First-principles data

crystal, space group, functional, remark, excess enthalpy over a mechanical mixture of Fm-3m CsF and Fm-3m KF [meV per atom]
Cs1 F2 K1, P4/mmm, DFT-r2SCAN, doubtful: the cell and its end members may not have kept one structure, 63.75